Task: estimate the GGA-PBEsol result for Co2Pb9Ca [P6/mmm, no. 191].
Answer: mean atomic volume 27.4 Å^3/atom

Q: What does PBE+D3(BJ) give for ordered TaMoSe3.5Te0.5 [P3m1, no. 156] (remark: without LO-TO splitting)?
A: The maximum zone-center phonon frequency (no LO-TO splitting) is 336 cm-1.

Q: What does LDA (VWN) give for MnCr2Sb3 [P-3m1, no. 164] (+1% equibiaxial strain in (0001))?
A: The mean density of states in a window of roughly ±0.4 eV centred on EF is 0.737 states/eV per atom, the spin polarization ratio near the Fermi energy is 3.99 % and the largest on-site spin moment is 2.724 μ_B.

Q: What does GGA-PBE give for a sheet of Mo2SeS3 (-2.4% uniaxial strain along a shortest lattice vector) (remark: doubtful)?
A: The electron affinity χ is 3.84 eV.